Calculations on the gas-phase reaction AlH(CH3)I → AlHI + CH3 with a collision-limit estimate on ωB97M(2)//PBE0-D3(BJ) with Lindemann falloff (remark: not checked against measurements) yield an upper bound on the rate constant as log10(k/s⁻¹), 300 °C, 100 Pa N2 of -14.5.
With HSE06 ΔSCF on r²SCAN geometries, we obtain for an O atom (neighbours Ga at 1.83 Å (which has 4 O), Ga at 1.86 Å (4 O), Ga at 1.94 Å (3 O); 3.0 Å from the defect) at an O vacancy (charge 0; the missing O was bonded to 1 In and 2 Ga; nearest metals Ga at 1.6 Å, Ga at 1.7 Å, In at 2.2 Å, In at 3.3 Å and Ga at 3.5 Å) in amorphous In-Ga mixed oxide with a molar In-to-Ga ratio of 1:2 (remark: not checked against measurements; a learned potential made the glass) a XPS chemical shift ΔEb of the O 1s level relative to its mean in the defect-free film of 0.27 eV.